Calculated properties

ordered Hf0.5Zr0.5AsI, 2D slab / PBE0@PBE (remark: doubtful) / ionization energy: 5.07 eV
InSb3Te6, 2D slab / PW91 (remark: doubtful) / ionization energy: 5.07 eV
boron nitride (BN), 2D slab, +1.6% biaxial strain in its plane / PW91 / ionization energy: 5.93 eV
GeO, sheet / PBEsol / ionization energy: 5.74 eV
ZrAsBr, 2D slab, +2% biaxial strain in its plane / HSE06 (remark: doubtful) / ionization energy: 6.88 eV
In5GaSe6, 2D slab, -0.75% biaxial strain in its plane / r2SCAN (remark: doubtful) / ionization energy: 6.22 eV
cobaltous bromide (CoBr2), 2D slab, +1.5% biaxial strain in its plane / PBEsol / ionization energy: 5.81 eV
Hf3SnS8, 2D slab / WC / ionization energy: 6.55 eV
diantimony tritelluride (Sb2Te3), 2D slab, +1% biaxial strain in its plane / revPBE+D3(BJ) / ionization energy: 4.90 eV
InCr3O4Cl4, 2D slab, +0.75% biaxial strain in its plane / PBEsol (remark: doubtful) / ionization energy: 5.57 eV
WSTe, 2D slab / HSE06 (remark: doubtful) / ionization energy: 4.71 eV
ordered Mo0.5W0.5Se2, 2D slab / PBE / ionization energy: 5.24 eV